{"compound": "SnGe2Si5", "space_group": "P-42m", "system": "-1% uniaxial strain along [001]", "method": "PET-OMAD-S (machine-learned potential)", "mean atomic volume [A^3/atom]": 22.1}
{"compound": "L12 Au3Ni", "method": "HSE", "electronic DOS in a window of about ±0.2 eV centered on the Fermi energy [states/eV per atom]": 0.362}
{"compound": "trigonal LuYCs2S4", "space_group": "P-3m1, no. 164", "system": "using the Cs2LaLuS4 cell parameters", "method": "r²SCAN", "remark": "without LO-TO splitting", "highest phonon wavenumber at q = 0 (without LO–TO splitting) [cm^-1]": 283}
{"compound": "tetragonal CdMg6O7", "space_group": "I4/mmm, no. 139", "method": "SevenNet-0 (machine-learned potential)", "mean atomic volume [A^3/atom]": 10.4}